First-principles data

When the reaction O-H* + InMe3 → O-InMe2* + CH4 (InMe3 = trimethylindium) at a full inhibitor layer of (dimethylamino)trimethylsilane (bound by SiMe3(NMe2) + H* → SiC3H9* + C2H7N; 2.5 per nm²), less one molecule per cell, on amorphous HfO2 with 6.7×10¹⁴ OH/cm² (simulation cell cross-section 1.19 nm²) is calculated with r2SCAN+rVV10 (remark: one patch of a glass that a learned potential made), the Bader charge of the reacting H atom at the transition state is 0.44 e, the Bader charge of the reacting In atom at the transition state is 1.40 e and the Bader charge of the reacting C atom at the transition state is -0.43 e.